Computed values

Q: What does transition-state theory on RPBE with r2SCAN+rVV10's prefactor give for an adsorbed Mn monomer on compressively strained Cu(110) (3%, biaxial) (remark: not checked against measurements)?
A: The single-path hopping rate in the second most favorable direction at 25 °C is 0.00050 s⁻¹, the single-path hopping rate in the second most favorable direction at 100 °C is 0.79 s⁻¹, the single-path hopping rate in the second most favorable direction at 250 °C is 3500 s⁻¹ and the single-path hopping rate in the second most favorable direction at 400 °C is 360000 s⁻¹.

Q: What does transition-state theory on RPBE with PBEsol's prefactor give for a single Cu adatom on Al(111) with Co in a quarter of its top layer (remark: not checked against measurements; the adatom is partly embedded, or the surface buckles under it; the clean slab's structure differs between functionals; the added element's arrangement is assumed)?
A: The single-path hopping rate in the second most favorable direction at 25 °C is 2.7e-15 s⁻¹, the single-path hopping rate in the second most favorable direction at 100 °C is 7.8e-10 s⁻¹, the single-path hopping rate in the second most favorable direction at 250 °C is 0.0013 s⁻¹ and the single-path hopping rate in the second most favorable direction at 400 °C is 3.7 s⁻¹.